We ran GGA-PBEsol on a neutral Ag-on-I antisite in Ba2AgO6I (R-3) (40-atom cell, from the pure elements) (remark: doubtful) and found that its formation energy is 4.3 eV. We ran HSE on neutral C in an interstitial position in calcium gold silicide Ca4Au5Si3 (Cm) (relative to the pure elements, supercell of 36 atoms) (remark: doubtful: it includes the strain energy of another functional's geometry) and found that its formation energy is 1.9 eV. When CaCu3S3 (R-3) is calculated with TM, the density of states within about 0.4 eV of the Fermi level is 0.650 states/eV per atom. When W substituting for vanadium (site 2 of 2) in ordered Ta1.5Nb0.5VC3 (P3m1) (1 out of 8) is calculated with HSE (remark: doubtful: the cells may differ in a second way, such as a distortion that only some of them made, so their differences needn't come from the stated change), the density of states within about 0.4 eV of the Fermi level is 0.270 states/eV per atom. We ran SCAN on the potassium aluminum sulfide KAlS2 (C2/c) and found that its hole mass (harmonic mean over directions) is 2.368 m_e and its median energy of the optical transitions is 7.765 eV. When the (100) surface of BaMgPtGe2 (I-4m2) (4.4 Å film) is calculated with LDA (remark: doubtful: it includes the strain energy of another functional's geometry), the surface energy is 0.8 J/m². We ran r²SCAN on Sr2Pd3Au3Ga2 intermetallic (C2/m) (remark: doubtful: two programs disagree under PBEsol) and found that its refractive index at 589 nm is 1.925 and its refractive index at 193 nm is 1.200. We ran SCAN+rVV10 on Sc substituting for Mo in hexagonal molybdenum ditelluride (1 out of 8) (remark: doubtful: the moment doesn't fit the electron count, so bands are partly filled on this k-mesh) and found that its net spin moment of the cell is 2.889 μB and its largest spin moment on one atom is 0.797 μB. When the (001) surface of InGaAl2O6 (C2/c) (7.8 Å film) is calculated with GGA-PBEsol, the ionization potential is 6.7 eV. When Ge substituting for Cu in Cu3Sn (P63/mmc) (1 in 18) is calculated with GGA-PBEsol (remark: doubtful), the substitution energy is 0.9 eV. We ran MACE-MPA-0 (machine-learned potential) on Ir5Rh4 intermetallic (Immm) and found that its formation energy is 0.0 eV per atom. When a 2D sheet of ordered W0.5Mo0.5S0.5Te1.5 (P21/m) (2-layer slab) is calculated with mTASK, the ionization potential is 4.2 eV. When a (10-10) slab of barium thallium antimonide BaTlSb (P63mc) (film 4.2 angstroms in thickness) is calculated with WC, the calculated band gap is 0.5 eV. We ran r²SCAN on YAu4 intermetallic (C2/m) and found that its lattice constant a is 9.533 Å, its lattice constant b is 4.202 Å and its lattice constant c is 6.719 Å. When a neutral missing Pd atom (site 1 of 7) in Pt3Pd13 intermetallic (Amm2) (Pd-rich case, periodic cell with 32 atoms) is calculated with HSE (remark: doubtful: it includes the strain energy of another functional's geometry), the formation energy is 1.3 eV. We ran r2SCAN+SOC on a (0 0 1) slab of BaMg2Au intermetallic (Cmcm) (film 16.8 angstroms in thickness) and found that its work function is 3.2 eV.